When the Ba_Hf–F_O center in m-hafnia (charge -3, on the O site with 3 Hf at 2.04 to 2.14 Å, atom: F with 2 Hf at 2.04 to 2.28 Å, 3 O at 2.26 to 2.58 Å and 1 Ba at 2.51 Å, part of the defect) is calculated with PBEsol ΔSCF on r2SCAN geometries (remark: such values missed their lab check, which had only other elements), the core-level F 1s binding-energy shift (relative to F on O's site at charge +1) is -1.77 eV. We ran HSE06-D3//r2SCAN+rVV10 on N₂ on the bare InP(110) surface (associative (non-dissociative) adsorption at 0.68 nm⁻²) (remark: the same calculation in r2SCAN+rVV10 missed its lab check) and found that its adsorption energy (negative if bound) is -0.23 eV. When the Cd_Ga–Fᵢ center in gallium(III) nitride (charge -1, spin 1/2, about C1 symmetry, nucleus: Ga with 4 N at 1.93 to 1.95 Å, 4.54 Å from the atom with the most spin) is calculated with PBEsol on HSE06 geometries (remark: the isotropic part lacks core polarization), the isotropic ⁶⁹Ga hyperfine coupling a is 10.6 MHz and the axial ⁶⁹Ga hyperfine coupling b (A∥ = a + 2b) is 5.34 MHz. When the Y_Al–Zr_Al center in sapphire (aluminum oxide) (charge -1, spin 1, about C1 symmetry, nucleus: O with 2 Al at 1.73 to 1.81 Å, 1 Y at 2.10 Å and 1 Zr at 2.14 Å, 2.14 Å from the atom with the most spin) is calculated with HSE, the net p spin on the atom (in its PAW sphere) is 0.002 electrons. When aqueous H₂O₂ with HF oxidizing the Ge-Ge bond of the germanium model cluster GeH(OH)₂-GeH₃ (3 additional explicit water molecules, 1 M preassociated etchant, stepwise oxidation) is calculated with ωB97M-V/SMD//B3LYP-D4 (remark: this method missed its lab check), the electronic energy of the reactant complex relative to the separated reactants is -39.2 kJ/mol, the electronic energy of the first transition state relative to the separated reactants (Ge-O forms and H transfer) is 50.5 kJ/mol, the electronic energy of the first intermediate relative to the separated reactants (adduct) is -15.9 kJ/mol, the electronic energy of the second transition state relative to the separated reactants (Ge-F forms) is 21.0 kJ/mol, the electronic energy of the second intermediate relative to the separated reactants (adduct) is 9.3 kJ/mol and the electronic energy of the third transition state relative to the separated reactants (Ge-O forms, Ge-Ge breaks, O-O breaks and 2 H transfers) is 61.7 kJ/mol. When 5 Ti(N(CH₃)₂)4(g) + 3 SiCl₄(g) → Ti₅Si₃(s) + 20 CH₃NCH₂(g) + 4 H₂(g) + 12 HCl(g) is calculated with optB88-vdW//rev-vdW-DF2 (remark: this method missed its lab check, putting depositions too far uphill), the electronic reaction energy is 37.17 eV, the reaction free energy with each gas at 1 bar (200 °C) is 14.51 eV, the reaction free energy with each gas at 1 bar (300 °C) is 10.49 eV and the reaction free energy with each gas at 1 bar (400 °C) is 6.44 eV. We ran PBE0-D3(BJ) on r2SCAN+rVV10 geometries on the reaction Si-O + HCl → Si-Cl + H-O of one molecule with one Si-O bond in compacted amorphous SiO₂ (single typical site: bond length 1.62 Å, Si under attack with 4 O neighbors, departing O with 2 Si neighbors and a bond angle of 137°) (remark: not checked against measurements; the glass is a bond-switching model) and found that its energy of the molecule beside the bond before it reacts (relative to the free gas and the empty glass) is 1.46 eV. When one N2 molecule on free-standing pristine graphene (chemisorbed) is calculated with r2SCAN+rVV10 (remark: bonds of the sheet break open; one such state, which may not be the lowest), the distance of its centre of mass from the sheet's mid-plane is 1.12 Å, the acute angle between the molecule's axis and the sheet's normal is 90 degrees, the Bader charge of the molecule is -1.65 e, the shortest distance from the molecule's N to the sheet's C is 1.41 Å, the N-N bond length in the molecule is 1.545 Å and the largest displacement of an atom of the sheet is 1.05 Å. We ran LDA on cubic rocksalt (B1) Al₀.₇₅Sc₀.₂₅N with calcium and zirconium substituting 8.33% and 8.33% of the cations, respectively (zero stress, one Al₂₈Sc₁₂Zr₄Ca₄N₄₈ special quasirandom structure (SQS)) (remark: the same calculation in r2SCAN+rVV10 missed its lab check) and found that its energy relative to the wurtzite phase is 11.1 meV per formula unit. We ran r2SCAN+rVV10//rev-vdW-DF2 on the reaction SiHCl3* → SiHCl2* + Cl* on Si-terminated TaSi2(10-12) precovered with 6.5 I per nm² (1.53 nm² cell) (remark: the same calculation in rev-vdW-DF2 missed its lab check on clean surfaces' barriers; the surface itself rearranges; the layer rearranges into a higher form than its reference, and a lower one may exist; the search may have missed a lower arrangement of the layer) and found that its energy of the transition state relative to the gas-phase reactant is 2.77 eV. When one C atom captured by the Nb monovacancy in hexagonal niobium mononitride (P6̄m2, #187) (C with 1 N neighbours, host N displaced off lattice sites, vacancy formation included, C from CH₄ releasing H₂, removed Nb referenced to the pure element) is calculated with PBEsol on rescaled r2SCAN geometries (remark: not checked against measurements), the solution energy (without zero-point energy) is 7.92 eV and the solution energy (with zero-point energy from r2SCAN) is 7.41 eV. We ran RPBE//rev-vdW-DF2 on the reaction SiHF3* → SiF3* + H* on Rh(100) (remark: it probably has a faster way to split; no saddle was found on the path; the reactant is unbound in this method, so this means little; the top lies below the separated reactants or products) and found that its energy of the proposed path's top above the adsorbed reactant is -0.04 eV. When an extra Ag atom in organosilicate glass (SiCOH) with one methyl group to each Si (q = 0, average of the lowest-energy sites of the cells) is calculated with r²SCAN (remark: not checked against measurements; the glass is a bond-switching model), the solution energy (against bulk Ag) is 2.60 eV and the solution energy (against a free Ag atom) is -0.27 eV. We ran HSE06 ΔSCF on an O atom (bonded to 2 Si at 1.62 to 1.65 Å with an angle of 139°; 4.0 Å from the defect's centre; at the interface) at a Si dangling bond (backed by three Si, a centre of the Pb family) (charge +1; 2.0 Å into the Si from the interface) in a stack of SiO₂ on (111) silicon (model 2) (remark: atoms' shifts narrowly missed their lab check; one small model of the interface) and found that its core-level O 1s binding-energy shift (relative to the mean line inside the amorphous SiO2 without the defect) is -0.66 eV. When calcium-doped wurtzite ZnO (25% of cation sites) ((0001)-oriented film at -2% epitaxial strain, biaxial, one Zn₃₆Ca₁₂O₄₈ special quasirandom structure, uniform switching through the hexagonal layered (h-BN-type) phase) is calculated with LDA (remark: not checked against measurements), the switching barrier is 206.7 meV per formula unit, the energy of the reversed state relative to the start, with the dopants left in place is 5.6 meV per formula unit and the spontaneous polarization (half the charge switched along c) is 84.0 μC/cm². We ran PBE0-D3(BJ)//ωB97X-D3(BJ) on the gas-phase silylation ScCp2Cl + Si2H6 → Sc(SiH3)Cp2 + SiH3Cl (remark: not checked against measurements; the saddle lies below the separated products) and found that its activation enthalpy at 298 K (from separated reactants, singlet path) is 88.8 kJ/mol. We ran rev-vdW-DF2 on the band of the Si-N stretch of NH2 bonded to Hf and Si (3 modes per cell) at the reacting site after the step N-H* + HfI4 → N-HfI3* + HI on β-Si3N4(0001) with 6.0 NH2 and 6.0 NH per nm² (1.5 nm² cell) (remark: such values missed their lab check in r2SCAN+rVV10; the product may have lower forms) and found that its harmonic wavenumber (intensity-weighted mean) is 788 cm-1. We ran GGA-PBEsol on Pd diffusion along the coincidence-site-lattice interface between Ru(0001) and Ti-terminated TiN(111) (periodic interface cell with 16:13 surface cells, 13.9° between the lattices, TiN strain 0.3% × 0.3%) (remark: the same calculation in r2SCAN missed its lab check; an idealized interface) and found that its segregation energy from its most stable site in bulk Ru (negative if bound) is -0.61 eV. When the reaction 1/2 [CoCl2]2(g) + SiH4(g) → Co(s) + SiCl2(g) + 2 H2(g) is calculated with rev-vdW-DF2 (remark: this method missed its lab check, putting depositions too far uphill), the electronic reaction energy is -0.92 eV, the reaction free energy with each gas at 1 bar (200 °C) is -1.78 eV, the reaction free energy with each gas at 1 bar (300 °C) is -1.94 eV and the reaction free energy with each gas at 1 bar (400 °C) is -2.11 eV. When a Ga atom (bonded to 4 O; to 5 O without the defect; 3.36 Å from the defect) at an O vacancy (charge 0; the missing O was bonded to 3 In and 1 Zn; nearest metals In at 2.2 Å, In at 2.3 Å, Zn at 2.4 Å, Zn at 3.2 Å and Zn at 3.2 Å) in amorphous oxide with a metal composition of In:Ga:Zn = 2:1:3 is calculated with r²SCAN (remark: such values missed their lab check; a learned potential made the glass; it may ionize in a larger cell; includes a lasting rearrangement of the glass), the quadrupole coupling C_Q of ⁷¹Ga is 19.0 MHz and the field-gradient asymmetry η is 0.36. We ran r2SCAN with semicore states on a Zn atom (bonded to 4 O at 1.88 to 2.13 Å) in amorphous In-Ga-Zn oxide (In:Ga:Zn = 2:3:1) (defect-free, quenched sample 4) (remark: such values missed their lab check; a learned potential made the glass; the sign means little, as η is near 1) and found that its quadrupole coupling C_Q of ⁶⁷Zn is 22.6 MHz. We ran r2SCAN+rVV10 on an N atom (bonded to 2 C and Hf; one of 2 alike) of intact adsorbed Hf(NEtMe)4 on bare C54-TiSi2(001) (coverage 0.64 per nm²) (remark: the thin slab distorts; the surface is metastable, as it has a lower form) and found that its bond length N-C is 1.46 Å, its bond length N-Hf is 2.08 Å and its height above the adsorbate-free surface's top heavy atom is 4.2 Å. We ran rev-vdW-DF2 on Al(C₂H₅)(2,4-pentanedionato) on the Al-terminated (100) facet of NiAl (acac: acetylacetonate) and found that its shortest bond from adsorbate C to surface Al is 2.07 Å, its shortest bond from adsorbate O to surface Al is 1.82 Å, its longest Al-C bond length within the adsorbate is 2.48 Å, its longest C-C bond length within the adsorbate is 1.54 Å, its Al-O bond length within the adsorbate is 1.85 Å and its C-O bond length within the adsorbate is 1.59 Å. When the point defect Pt_Mg in tetragonal ordered Mg₀.₅Zn₀.₅Se (P4̄m2, #115) (ordered compound, μ_i set to the pure elements) is calculated with HSE (remark: a hybrid suits this metal reservoir poorly; not checked against measurements), the formation energy with Fermi level in mid gap is 3.79 eV, the most stable charge with Fermi level in mid gap is 0.00 e, the formation energy with Fermi level at valence band top (charge +1) is 2.95 eV, the formation energy with Fermi level at valence band top (charge 0) is 3.79 eV, the formation energy with Fermi level at valence band top (charge -1) is 5.70 eV and the formation energy with Fermi level at valence band top (charge -2) is 8.44 eV.